{"formula": "Li2CaGeBr6", "sg": "C2/c", "xc": "r2SCAN+rVV10", "mean Bader basin volume (Li) [Å³]": 3.9, "mean Bader basin volume (Ca) [Å³]": 13.7, "mean Bader basin volume (Ge) [Å³]": 18.2, "mean Bader basin volume (Br) [Å³]": 40.8}
{"formula": "TaFeCoPt", "sg": "Pmmm", "xc": "r2SCAN", "energy of formation [eV per atom]": -0.3}
{"formula": "tungsten semicarbide (W2C)", "sg": "Pnnm", "xc": "r2SCAN", "states at the Fermi level [per eV per atom]": 0.47}
{"formula": "Mg2FeSbO6", "sg": "R3", "xc": "r2SCAN+U", "bulk over shear modulus": 1.85, "longitudinal sound speed [km/s]": 7.80, "transverse sound speed [km/s]": 4.37, "mean sound speed [km/s]": 4.86, "Debye temperature [K]": 660, "minimum lattice thermal conductivity [W/(m K)]": 1.9}
{"formula": "Sr2Au3Ga4Si", "sg": "P-4m2", "xc": "r2SCAN", "energy of formation [eV per atom]": -0.6}
{"formula": "Ti2PdIn", "sg": "P4/mmm", "xc": "r2SCAN", "volume [Å³ per atom]": 17}
{"formula": "Sc2Hf2Sn2C", "sg": "I4/mmm", "xc": "r2SCAN", "field gradient Vzz (Sc) [×10²¹ V/m²]": -4.96, "field gradient's asymmetry (Sc)": 0.00, "quadrupole coupling size (Sc) [MHz]": 26.4, "highest NQR line (Sc) [MHz]": 5.65, "field gradient Vzz (Hf) [×10²¹ V/m²]": -60.2, "field gradient's asymmetry (Hf)": 0.04}
{"formula": "Zr4RhIr2", "sg": "R-3m", "xc": "r2SCAN", "states at the Fermi level per eV per atom of its element (Zr 4d)": 0.76, "states at the Fermi level per eV per atom of its element (Rh 4d)": 0.79, "states at the Fermi level per eV per atom of its element (Ir 5d)": 0.27}